Crystal & Space group & Case & Theory & Remark & Result \\
\hline
Ni12 Sb3 V1 & P4/mmm & - & N12 & - & ΔH$_f$ -0.30 eV/atom \\
uranium dinitride(111) & Fm$\bar{3}$m & 18.1 Å thick & r2SCAN & - & electron affinity (EA) 4.72 eV \\
Al4 Ba1 O7 & C2/c & neutral O vacancy (V$_\text{O}$) (site 3 of 4), 48-atom simulation cell, with respect to the elemental phases & PBEsol & - & E$_{form}$ 5.94 eV \\
Cd3 S2 Te1 & P6$_3$mc & neutral antisite Cd on the Te sublattice (Cd$_\text{Te}$), 48-atom supercell & WC & doubtful & net spin magnetization integrated over the cell 0.002 Bohr magnetons \\
copper(II) metavanadate(110) & P$\bar{1}$ & 6.4 Å thick & HSE06 & - & electron affinity (EA) 5.30 eV \\
Al6 Au1 Ge4 La2 & R$\bar{3}$m & neutral antisite Al on the Ge sublattice (Al$_\text{Ge}$) (site 1 of 2), 52-atom supercell & PBEsol & - & electronic density of states near the Fermi level (within about 0.4 eV) 0.299 states/eV per atom \\
CaMgAu4In2 & R-3m & (11-20) surface, 4.8 Å film & PET-OMat-S (machine-learned potential) & - & E$_{surf}$ 0.59 J/m2 \\
Ag1 Au2 Cu1 In1 & R3m & - & r2SCAN+SOC & - & electronic density of states near the Fermi level (within about 0.2 eV) 0.291 states/eV per atom \\